Computed values

LuAcS3 [Cmcm] by DFT-r2SCAN => calculated band gap 1.27 eV
Rh3B2 [Fdd2] by DFT-r2SCAN => reflectance (450 nm) 47 %, reflectance (550 nm) 50 %, reflectance (633 nm) 55 %, reflectance (650 nm) 56 %
Bi6US12 [R-3] by r2SCAN+rVV10 => volume 25.8 Å³ per atom
Ti2Pd2Cu2GaAl [P-4m2] by DFT-r2SCAN => field gradient Vzz (Pd) 0.67 ×10²¹ V/m², field gradient's asymmetry (Pd) 0.92, quadrupole coupling size (Pd) 10.8 MHz, highest NQR line (Pd) 2.88 MHz, field gradient Vzz (Cu) -0.25 ×10²¹ V/m², field gradient's asymmetry (Cu) 0.50
Y3Ag [Pnma] by DFT-r2SCAN => nearest neighbours (Y–Ag) 2.89 Å
Cu2GaCl6 [P-1] by r2SCAN+rVV10 => energy above hull 20 meV/atom, cohesive energy 3.15 eV/atom, density 3.13 g/cm³
In2GaBr3 [Immm] by r2SCAN+rVV10 => formation energy -0.59 eV per atom
BaBS3 [P1] by r2SCAN+rVV10 => mean Bader basin volume (Ba) 27.4 Å³, mean Bader basin volume (B) 4.6 Å³, mean Bader basin volume (S) 30.9 Å³
HfVSn [P4/nmm] by DFT-r2SCAN => electrons per atom (filled shells, Hf 5d) 3.2, band centre from the Fermi level (filled shells, Hf 5d) -1.90 eV, electrons per atom (filled shells, V 3d) 3.9, band centre from the Fermi level (filled shells, V 3d) -1.49 eV, electrons per atom (filled shells, Sn 5s) 1.3, band centre from the Fermi level (filled shells, Sn 5s) -8.34 eV
L10 CuAu [P4/mmm] by DFT-r2SCAN => mean Bader charge (Cu) 0.36 e, mean Bader charge (Au) -0.36 e
Rb2AuPuO6 [I4/mmm] by DFT-r2SCAN => energy above hull 22 meV/atom, cohesive energy 4.30 eV/atom, density 7.20 g/cm³, formation energy with spin-orbit coupling -1.847 eV/atom
Rb2MoF7 [Pmn2_1] by r2SCAN+U => other spins edge below the valence band top 2.29 eV, other spins edge above the conduction band bottom 0.63 eV